Computed values

- TaMoS2Se2 (P3m1), P substituting for S (next to 3 Ta), 1 in 8: DFT (LDA) energy of substitution 2.25 eV
- PtPdSi (Amm2): PET-OMat-S (machine-learned potential) mean atomic volume 14.6 Å³/atom
- In$_{4}$N$_{3}$BrCl$_{2}$ (Cm): MACE-MPA-0 (machine-learned potential) (remark: doubtful: it relaxed to a cell whose proportions differ from the given one's by over 8%) arithmetic mean of the Voigt and Reuss shear moduli 10.22 GPa, E$_{VRH}$ 27.19 GPa, highest Γ-point phonon frequency of the simulation cell 682.6 1/cm, ΔE$_{mix}$ vs. Cm In$_{4}$N$_{3}$Cl$_{3}$ and Cm In$_{4}$N$_{3}$Br$_{3}$ -7.369 meV per atom, ν (Hill average) 0.331, longitudinal sound speed in the polycrystalline material 2.959 km s⁻¹
- Cs$_{2}$PtC$_{2}$(11$\bar{2}$0) surface (P$\bar{3}$m1), thickness t = 8.6 Å: PET-OMat-S (machine-learned potential) E$_{surf}$ 0.25 J m⁻²
- ScSbSeTe2, neutral Se-on-Sb antisite in a sheet, 35-atom cell: DFT (r2SCAN) distance between the outermost atomic planes 7.148 Å, average outward displacement of the defect's nearest neighbors 0.264 Å, largest displacement of a host atom 0.265 Å
- BiSbSeTe2 (P2/m), sheet, 2 layers: r2SCAN+D3(BJ) m$_{h}$* (harmonic average over directions) 0.488 m0
- MgZn$_{3}$O$_{4}$(11$\bar{2}$0) surface (P3m1), thickness t = 4.9 Å: DFT-PBEsol electron affinity 3.94 eV
- simple cubic Ge (Pm-3m), Sn substituting for Ge, 1 in 32: DFT-PBEsol (remark: doubtful: it includes the strain energy of another functional's geometry) energy of substitution 0.14 eV
- ScInGa2Se6 (P-3m1), neutral In interstitial, 40-atom cell, from the pure elements: DFT (LDA) (remark: doubtful: it includes the strain energy of another functional's geometry) E$_{form}$ -1.83 eV
- α-quartz SiO2 (P3221), (0001) surface, 9.1 Å film: HSE06@PBE electron affinity 4.23 eV; vs lab value: SiO2 (phase not stated): electron affinity = 0.9 eV
- MgO(110) surface (Fm$\bar{3}$m), thickness t = 6.0 Å: DFT (LDA) ionisation energy 5.00 eV; vs lab value: MgO (Fm-3m): ionisation energy = 9.1 eV (UPS)
- ZnP$_{2}$, (001)-oriented film, ca. 14 Å thick: PBE+D3(BJ) theoretical smallest direct gap 1.806 eV
- GeSi$_{5}$N$_{8}$ (I$\bar{4}$), Al$_\text{Si}$ (site 1 of 2), 1 out of 10: DFT-PBE unit-cell parameter a 6.575 Å, c 6.609 Å, average distance from the impurity site to the 4 nearest atoms 1.869 Å, relative variation of the volume per atom 1.560 %
- ZnTe, (10$\bar{1}$0)-oriented film, ≈7 Å thick, Te → Se substitution at the outermost Te sites: HSE06@PBE theoretical smallest direct gap 2.759 eV
- Cd$_{2}$Hg$_{2}$SeTe$_{3}$(11$\bar{2}$0) surface (R3m), thickness t = 11.6 Å: Stillinger-Weber (force field) E$_{surf}$ 0.51 J m⁻²
- Cd$_{2}$TeSe (P$\bar{4}$m2): PET-MAD-S 1.6 (machine-learned potential) highest Γ-point phonon frequency of the simulation cell 165.5 1/cm, ΔE$_{mix}$ vs. F$\bar{4}$3m CdSe and F$\bar{4}$3m CdTe 13.65 meV per atom